crystal & symmetry & method & result \\
\hline
orthorhombic PaAuRbSe$_3$ & Cmcm, #63 & r²SCAN+rVV10 & cell volume per atom 28.4 Å³/atom \\
Rb2YGaBr6 & P21/c & HSE06 & calculated minimum direct band gap 4.06 eV; calculated band gap with SOC 3.96 eV \\
LaMg11In & C2/m & r2SCAN & unscreened Drude plasma frequency ħω_p 4.32 eV; smallest principal value of unscreened ħω_p 3.66 eV; energy of the lowest-lying plasmon 10.96 eV; quasi-static Q$_{LSPR}$ (−ε$_1$/ε$_2$) at 633 nm 1.1; solar absorptance of an opaque sample 25 %; T$_{lum}$ (film thickness 10 nm) 20 % \\
Sc3RuPd2Ge3 & Amm2 & r2SCAN & enthalpy of formation -0.92 eV atom⁻¹ \\
half-Heusler AgMgSb & - & r2SCAN & minimum Ag–Sb interatomic distance 2.88 Å; minimum Mg–Sb interatomic distance 2.88 Å \\
trigonal In$_2$Pd$_3$CoSe$_6$ & P-3m1, #164 & r2SCAN & Co 3d electron count per atom (filled states) 7.8; occupied Co 3d band centre relative to E$_F$ -1.63 eV; Pd 4d electron count per atom (filled states) 8.9; occupied Pd 4d band centre relative to E$_F$ -3.78 eV; In 5s electron count per atom (filled states) 1.6; occupied In 5s band centre relative to E$_F$ -4.54 eV \\
Sc3Hf2Sb3 & P63/mcm & r2SCAN & imaginary part of the dielectric constant due to interband transitions at 0.5 eV 35; imaginary part of the dielectric constant due to interband transitions at 0.75 eV 29; imaginary part of the dielectric constant due to interband transitions at 1 eV 32; imaginary part of the dielectric constant due to interband transitions at 1.25 eV 29; imaginary part of the dielectric constant due to interband transitions at 1.5 eV 17; imaginary part of the dielectric constant due to interband transitions at 2 eV 12 \\
ScZr2TiCo2 & Ibam & r2SCAN & ε$_1$ at 633 nm 6.7; ε$_2$ at 633 nm 27 \\
Hf$_{2}$TiGa & P4/mmm, No. 123 & r2SCAN & magnitude of the Ti spin magnetic moment with spin-orbit coupling 0.75 Bohr magnetons \\
orthorhombic CrSI & Pmmn, #59 & r²SCAN+rVV10 shifted to the HSE06 gap & long-wavelength index of refraction 2.76; optical dielectric constant 7.61; real part of the complex refractive index at 589 nm 3.20; Δn (long-wavelength limit) 0.270; birefringence Δn at 589 nm 0.444; direct-transition absorption onset at α = 1 × 10⁴ cm⁻¹ 1.56 eV \\
monoclinic C$_{16}$H$_{12}$FeN$_8$ & C2/c, #15 & r²SCAN+rVV10 & shear elastic modulus 5.9 GPa; elastic modulus (E) 15.9 GPa; Poisson coefficient 0.36; density 1.60 g cm⁻³; bulk modulus 15.9 GPa; universal anisotropy factor A$_U$ 2.5 \\
rhombohedral Au$_2$CuSr & R-3m, #166 & r2SCAN & calculated band gap with SOC 0.00 eV \\